Computed values

Crystal	Symmetry	Case	Method	Remark	Result
Mn-Fe-Al compound MnFe2Al	F-43m	neutral antisite Al on the Mn sublattice, 32-atom supercell	HSE06	-	electronic density of states near the Fermi level (within about 0.4 eV) 0.350 states/eV per atom; degree of spin polarisation around EF 10.14 %; net magnetic moment of the simulation cell (spin only) 21.95 μB; largest on-site spin moment 3.757 μB
Sc-Ti-Pd compound ScTiPd6	P4/mmm	neutral Pd vacancy (next to 8 Pd and 4 Ti), 32-atom supercell	PBEsol	doubtful	electronic density of states near the Fermi level (within about 0.4 eV) 0.515 states/eV per atom
Al4Zr2C5	C2/m	Pb substituting for Al (site 1 of 2), 1 in 12	PBEsol	doubtful: it relaxed to a cell whose proportions differ from the given one's by over 8%	electronic density of states near the Fermi level (within about 0.4 eV) 0.125 states/eV per atom
zirconium monosulfide	P4/nmm	Fe at the Zr position, site fraction 1/16	HSE06	-	degree of spin polarisation around EF 0.58 %; largest on-site spin moment 2.865 μB